First-principles data

When tetrakis(dimethylamido)molybdenum adsorbed on a full inhibitor layer of (dimethylamino)trimethylsilane (bound by SiMe3(NMe2) + H* → SiC3H9* + C2H7N; 2.8 per nm²), less one molecule per cell, on amorphous SiO2 with 4.1 OH per 100 Å² of surface (cell footprint 1.45 nm²) is calculated with r2SCAN+rVV10 (remark: one patch of a glass that a learned potential made; the slab has a lower form), the nearest-neighbour distance from the molecule's H to surface Si is 3.06 Å, the Mo height of the precursor above the pristine layer's top heavy atom is 1.2 Å and the adsorbate net charge from Bader analysis is 0.02 e.